Simulation summary

At the HSE06 hybrid DFT level, CdLi₂SiTe₃Se (Cm, #8) shows a mean bond length at the Se site for 4-fold coordination of 2.519 Å and a mean bond length at the Te site for 4-fold coordination of 2.710 Å.